First-principles data

At the r2SCAN+rVV10 level, a (101)-oriented surface of tetragonal FeAuZn intermetallic (P4/nmm) (11.3 Å film) shows a DOS within ~0.2 eV of EF of 0.480 states/eV per atom and a maximum local spin moment of 3.126 μ_B.